- ordered Hf0.5Zr0.5O2 in Pc, monoclinic, complex formed by substitutional tungsten on the hafnium site and substitutional scandium on the hafnium site, polar orthorhombic phase, Hf and Zr in alternate (001) planes, charge 0, spin 1/2, about C1 symmetry, nucleus: W with 7 O at 1.94 to 2.23 Å, part of the defect and with the most spin: HSE06 (remark: transition-metal guests' couplings missed their lab check; much of the isotropic part may be the PAW potential's error; the PAW potential made test molecules' isotropic parts too large; the orbital term is left out, and may be large; the isotropic part lacks core polarization; in a test radical the isotropic part was over 25% off the all-electron value) tungsten-183 principal hyperfine parameter of least magnitude -125 MHz, tungsten-183 principal hyperfine parameter (middle by magnitude) -158 MHz, largest-magnitude principal value of the ¹⁸³W hyperfine tensor -248 MHz